[DFT (r2SCAN)] Rb₃EuF₇ (space group Cm, no. 8): n-type DOS effective mass = 13 mₑ, Nc at room temperature = 1.2e+21 cm⁻³, separation between the lowest conduction band and the next one of the same spin = 0.22 eV, energy separation to the opposite-spin conduction band minimum = 3.79 eV, hole effective mass mp* = 22 mₑ, density of states effective mass of holes = 11 mₑ